DFT results

PBEsol predicts that Sc2As (space group #129) has a formation energy of -1.04 eV atom⁻¹. MACE-MPA-0 (machine-learned potential) gives Ta2NiAl3 (space group R-3m) a formation energy of -0.45 eV atom⁻¹. PBEsol gives AgInSTe (space group #24) a formation energy of -0.30 eV atom⁻¹. r²SCAN gives Rb3OI (space group #221) a formation energy of -1.41 eV atom⁻¹. rSCAN predicts that Ga5AlN2Sb4 (space group P3m1) (remark: doubtful: it includes the strain energy of another functional's geometry) has a formation energy of 0.10 eV atom⁻¹. MACE-MPA-0 (machine-learned potential) predicts that NiMgGe (space group #129) has a formation energy of -0.35 eV atom⁻¹. HSE06 gives MgCdSSe (space group Pmm2) (remark: doubtful: it includes the strain energy of another functional's geometry) a formation energy of -1.11 eV atom⁻¹. OFR2 predicts that Zr2PdNiCu2In2 (space group P-4m2) has a formation energy of -0.44 eV atom⁻¹.